Simulation summary

Q: What does LDA give for brookite-phase TiO2 with 2 scandium substituted for titanium and 1 oxygen vacancy for every 16 formula units (lowest arrangement found, stress-free) (remark: the same calculation in r2SCAN+rVV10 missed its lab check; the rutile cell can't hold a distortion that may lower it; these methods wrongly put other TiO2 phases below rutile; the brookite cell's phonons weren't tested)?
A: The energy difference ΔE relative to the rutile structure is -29.7 meV per formula unit.